r2SCAN meta-GGA predicts that the 193Ir Mössbauer spectrum of tetragonal Ir1 Mn4 Zr5 in #123 has a quadrupole splitting (Ir) of 0.26 mm/s, a field gradient Vzz (Ir) of 1.71 ×10²¹ V/m² and a field gradient's asymmetry (Ir) of 0.00.
HSE06 with spin–orbit coupling gives holes in monoclinic Ba1 Ca1 F7 Ga1 in #13 (remark: The holes are so heavy that they may hop rather than move in bands, which the calculation assumes) a highest power factor over relaxation time (300 K) of 1.5 ×10¹⁰ W/(m K² s), a highest power factor over relaxation time (600 K) of 1.3 ×10¹⁰ W/(m K² s) and a highest power factor over relaxation time (900 K) of 2.0 ×10¹⁰ W/(m K² s).